{"formula": "Σ11 (441)/(-2-25)[1-10] asymmetric tilt grain boundary in rock-salt MgO", "xc": "PBEsol", "remark": "not checked against measurements", "separation work [J/m^2]": 2.28}
{"formula": "junction of two bcc W(110) electrodes separated by N at 3.5 atoms per nm²", "case": "stack given from the bottom upwards, close-packed rows aligned", "xc": "r2SCAN", "remark": "this method missed its lab check; an idealized interface", "smallest work of separation among the possible fracture planes [J/m^2]": 5.67}
{"formula": "Σ25 (430)[001] symmetric tilt grain boundary in CsCl-type NiAl", "xc": "PBEsol", "remark": "not checked against measurements; may depend on the cell's size", "separation work [J/m^2]": 3.09}
{"formula": "Σ59 (7-13)[11-2] symmetric tilt grain boundary in rock-salt HfN", "xc": "RPBE", "remark": "not checked against measurements", "separation work [J/m^2]": 1.86}